Calculated properties

## gas-phase ligand exchange via proton transfer NbI5 + HN(CH3)2 → Nb(N(CH3)2)I4 + HI
transition-state theory with Eckart tunneling on ωB97M-V//ωB97X-D3(BJ) results
remark: this method missed its lab check on rates; one step's saddle wasn't found in DFT
log10 of the fraction of collisions leading to reaction at 100 °C (high-pressure limit): -7.1
log10 of the fraction of collisions leading to reaction at 200 °C (high-pressure limit): -6.7
log10 of the fraction of collisions leading to reaction at 300 °C (high-pressure limit): -6.5
log10 of the fraction of collisions leading to reaction at 400 °C (high-pressure limit): -6.2

## abstraction Ti(CH3)Cl3(g) + Cl(g) → Ti(CH2)Cl3(g) + HCl(g)
transition-state theory with Eckart tunneling on ωB97M-V//ωB97X-D3(BJ) results
remark: not checked against measurements
log10 of the fraction of collisions leading to reaction at 100 °C (high-pressure limit): -2.8
log10 of the fraction of collisions leading to reaction at 200 °C (high-pressure limit): -2.8
log10 of the fraction of collisions leading to reaction at 300 °C (high-pressure limit): -2.7
log10 of the fraction of collisions leading to reaction at 400 °C (high-pressure limit): -2.7

## gas-phase silylation Pt(MeCp)(CH3)3 + Si2Cl6 → Pt(SiCl3)(MeCp)(CH3)2 + SiCl3CH3
transition-state theory with Eckart tunneling on ωB97M-V//ωB97X-D3(BJ) results
remark: not checked against measurements; part of the path wasn't followed, so the barrier may be higher; a far lower saddle may exist
log10 of the fraction of collisions leading to reaction at 100 °C (high-pressure limit): -34.4
log10 of the fraction of collisions leading to reaction at 200 °C (high-pressure limit): -28.7
log10 of the fraction of collisions leading to reaction at 300 °C (high-pressure limit): -24.9
log10 of the fraction of collisions leading to reaction at 400 °C (high-pressure limit): -22.2

## the gas-phase protolysis Ta(NH2)3I2 + NH3 → Ta(NH2)4I + HI
transition-state theory with Eckart tunneling on ωB97M-V//ωB97X-D3(BJ) results
remark: this method missed its lab check on rates
log10 of the fraction of collisions leading to reaction at 100 °C (high-pressure limit): -9.0
log10 of the fraction of collisions leading to reaction at 200 °C (high-pressure limit): -8.0
log10 of the fraction of collisions leading to reaction at 300 °C (high-pressure limit): -7.4
log10 of the fraction of collisions leading to reaction at 400 °C (high-pressure limit): -6.9

## vapor-phase protonolysis Rh(C5H4Et)(CO)2 + HCOOH → Rh(HCOO)(CO)2 + C5H5Et, EtCpH: 1-ethylcyclopentadiene
transition-state theory with Eckart tunneling on ωB97M-V//ωB97X-D3(BJ) results
remark: this method missed its lab check on rates; part of the path wasn't followed, so the barrier may be higher
log10 of the fraction of collisions leading to reaction at 100 °C (high-pressure limit): -18.8
log10 of the fraction of collisions leading to reaction at 200 °C (high-pressure limit): -16.2
log10 of the fraction of collisions leading to reaction at 300 °C (high-pressure limit): -14.4
log10 of the fraction of collisions leading to reaction at 400 °C (high-pressure limit): -13.1

## gas-phase protolysis Sc(acac)3 + HI → Sc(acac)2I + Hacac, Hacac: acetylacetone (enol), acac: acetylacetonate
transition-state theory with Eckart tunneling on ωB97M-V//ωB97X-D3(BJ) results
remark: this method missed its lab check on rates; overstated, as the saddle lies below the reactants
log10 of the fraction of collisions leading to reaction at 100 °C (high-pressure limit): -5.4
log10 of the fraction of collisions leading to reaction at 200 °C (high-pressure limit): -5.4
log10 of the fraction of collisions leading to reaction at 300 °C (high-pressure limit): -5.3
log10 of the fraction of collisions leading to reaction at 400 °C (high-pressure limit): -5.3

## gas-phase reaction Hf(CH3O)3Cp + SiH(OSiH3)3 → Hf(Si(OSiH3)3)(CH3O)3 + CpH, second reactant: a molecular model of a hydride; surface modeled: silica
transition-state theory with Eckart tunneling on ωB97M-V//ωB97X-D3(BJ) results
remark: not checked against measurements; another of the model's groups binds in the highest saddle, which may lie too low
log10 of the fraction of collisions leading to reaction at 100 °C (high-pressure limit): -40.4
log10 of the fraction of collisions leading to reaction at 200 °C (high-pressure limit): -33.4
log10 of the fraction of collisions leading to reaction at 300 °C (high-pressure limit): -28.8
log10 of the fraction of collisions leading to reaction at 400 °C (high-pressure limit): -25.5

## gas-phase reaction between Ga(CH3)3 and CF3 yielding Ga(CH2)(CH3)2 and CHF3 by abstraction
transition-state theory with Eckart tunneling on ωB97M-V//ωB97X-D3(BJ) results
log10 of the fraction of collisions leading to reaction at 100 °C (high-pressure limit): -7.5
log10 of the fraction of collisions leading to reaction at 200 °C (high-pressure limit): -7.0
log10 of the fraction of collisions leading to reaction at 300 °C (high-pressure limit): -6.5
log10 of the fraction of collisions leading to reaction at 400 °C (high-pressure limit): -6.1

## the gas-phase abstraction Co(EtCp)2 + OH → Co(cyclo[C(CHCH3)CHCHCHCH])(EtCp) + H2O
transition-state theory with Eckart tunneling on ωB97M-V//ωB97X-D3(BJ) results
remark: not checked against measurements; overstated, as the saddle lies below the reactants
log10 of the fraction of collisions leading to reaction at 100 °C (high-pressure limit): -0.1
log10 of the fraction of collisions leading to reaction at 200 °C (high-pressure limit): -0.6
log10 of the fraction of collisions leading to reaction at 300 °C (high-pressure limit): -1.1
log10 of the fraction of collisions leading to reaction at 400 °C (high-pressure limit): -1.5

## gas-phase conversion of MoF5 to Mo(SiCl3)F4 via silylation by SiHCl3 with release of HF
transition-state theory with Eckart tunneling on ωB97M-V//ωB97X-D3(BJ) (ωB97X-V for some structures) results
remark: not checked against measurements
log10 of the fraction of collisions leading to reaction at 100 °C (high-pressure limit): -27.3
log10 of the fraction of collisions leading to reaction at 200 °C (high-pressure limit): -22.8
log10 of the fraction of collisions leading to reaction at 300 °C (high-pressure limit): -19.9
log10 of the fraction of collisions leading to reaction at 400 °C (high-pressure limit): -17.8

## gas-phase reaction Hf(CH3)2Cp2 + HOSiH2OSiH2OH → Hf(OSiH2OSiH2OH)(CH3)Cp2 + CH4, path: direct proton transfer from the second OH; second reactant: a molecular model of a pair of neighbouring silanols; surface modeled: silica
transition-state theory with Eckart tunneling on ωB97M-V//ωB97X-D3(BJ) results
remark: not checked against measurements
log10 of the fraction of collisions leading to reaction at 100 °C (high-pressure limit): -9.2
log10 of the fraction of collisions leading to reaction at 200 °C (high-pressure limit): -9.0
log10 of the fraction of collisions leading to reaction at 300 °C (high-pressure limit): -8.9
log10 of the fraction of collisions leading to reaction at 400 °C (high-pressure limit): -8.8

## the gas-phase protolysis Rh(MeCp)(chd) + HBr → Rh(chd)Br + MeCpH, MeCpH: 1-methylcyclopentadiene, chd: 1,3-cyclohexadiene
transition-state theory with Eckart tunneling on ωB97M-V//ωB97X-D3(BJ) results
remark: this method missed its lab check on rates; a lower saddle may exist
log10 of the fraction of collisions leading to reaction at 100 °C (high-pressure limit): -14.1
log10 of the fraction of collisions leading to reaction at 200 °C (high-pressure limit): -12.1
log10 of the fraction of collisions leading to reaction at 300 °C (high-pressure limit): -10.8
log10 of the fraction of collisions leading to reaction at 400 °C (high-pressure limit): -9.8

## MoHCl4 + SiH4 → MoH2Cl3 + SiH3Cl (gas-phase ligand exchange)
transition-state theory with Eckart tunneling on ωB97M-V//ωB97X-D3(BJ) (ωB97X-V for some structures) results
remark: not checked against measurements
log10 of the fraction of collisions leading to reaction at 100 °C (high-pressure limit): -10.5
log10 of the fraction of collisions leading to reaction at 200 °C (high-pressure limit): -9.3
log10 of the fraction of collisions leading to reaction at 300 °C (high-pressure limit): -8.4
log10 of the fraction of collisions leading to reaction at 400 °C (high-pressure limit): -7.8

## gas-phase ligand exchange W((CH3)3CN)2(N(CH3)2)2 + Si2H6 → WH((CH3)3CN)2(N(CH3)2) + CH3N(CH3)SiH2SiH3
transition-state theory with Eckart tunneling on ωB97M-V//ωB97X-D3(BJ) results
remark: not checked against measurements
log10 of the fraction of collisions leading to reaction at 100 °C (high-pressure limit): -13.4
log10 of the fraction of collisions leading to reaction at 200 °C (high-pressure limit): -12.1
log10 of the fraction of collisions leading to reaction at 300 °C (high-pressure limit): -11.2
log10 of the fraction of collisions leading to reaction at 400 °C (high-pressure limit): -10.6

## the gas-phase protolysis Cu(P(CH3)3)Cp + HCl → Cu(P(CH3)3)Cl + CpH
transition-state theory with Eckart tunneling on ωB97M-V//ωB97X-D3(BJ) results
remark: this method missed its lab check on rates
log10 of the fraction of collisions leading to reaction at 100 °C (high-pressure limit): -5.5
log10 of the fraction of collisions leading to reaction at 200 °C (high-pressure limit): -5.3
log10 of the fraction of collisions leading to reaction at 300 °C (high-pressure limit): -5.2
log10 of the fraction of collisions leading to reaction at 400 °C (high-pressure limit): -5.1

## the gas-phase abstraction In(CH3)3 + NH2 → In(CH2)(CH3)2 + NH3
transition-state theory with Eckart tunneling on ωB97M-V//ωB97X-D3(BJ) results
log10 of the fraction of collisions leading to reaction at 100 °C (high-pressure limit): -7.3
log10 of the fraction of collisions leading to reaction at 200 °C (high-pressure limit): -6.8
log10 of the fraction of collisions leading to reaction at 300 °C (high-pressure limit): -6.5
log10 of the fraction of collisions leading to reaction at 400 °C (high-pressure limit): -6.1